We ran r2SCAN+rVV10 on orthorhombic Sc2TeS2 [Immm] and found that its shear modulus is 34 GPa and its Young's modulus is 85 GPa. When monoclinic KPt2In3 [C2/m] is calculated with r²SCAN, the net moment is 0.00 μB per atom. We ran r²SCAN on monoclinic ScP5 [P21/m] and found that its energy of formation is -0.53 eV per atom. When the (110) surface of Rh6CuGa5 [Cmmm] is calculated with r²SCAN, the surface energy is 1.97 J/m². When Cu3Au-type Ni3Sn is calculated with r²SCAN, the spin polarisation of the current, negative for the minority spin is 0.00 %, the lowest plasma frequency of any direction is 1.74 eV, the highest plasma frequency of any direction is 1.74 eV, the resistivity times mean free path is 30.3 10⁻¹⁶ Ω m², the resistivity times mean free path, along the best axis is 30.3 10⁻¹⁶ Ω m² and the resistivity times mean free path, along the worst axis is 30.3 10⁻¹⁶ Ω m². We ran r2SCAN+U on a (100) slab of Ruddlesden–Popper Ca3Mn2O7 [Cmc21] (remark: with the H2O split) and found that its adsorption energy of H2O on a metal or metalloid ion is -1.26 eV and its adsorption energy of H2O on a metal or metalloid ion less that of NH3 is -0.64 eV. We ran r²SCAN on a (211) slab of tetragonal YNiRh2B [P4/mmm] (non-spin-polarized) and found that its surface energy is 2.35 J/m². When a (113) slab of orthorhombic La3SiO2N3 [Fmm2] is calculated with r²SCAN, the surface energy is 1.34 J/m². When wurtzite GaN is calculated with r²SCAN, the net moment is 0.00 μB per atom. When orthorhombic Mg2Rh3Al [Cmmm] is calculated with r²SCAN, the shear modulus is 84 GPa and the Young's modulus is 213 GPa. When Cs16Ag7Nd8VBr48 [I4/mmm] is calculated with HSEsol (remark: 4f moments left out; the magnetic order is undecided), the net moment is 0.05 μB per atom. We ran r2SCAN+rVV10 on trigonal Ti3Tc2Zn [P-3m1] and found that its shear modulus is 72 GPa and its Young's modulus is 192 GPa.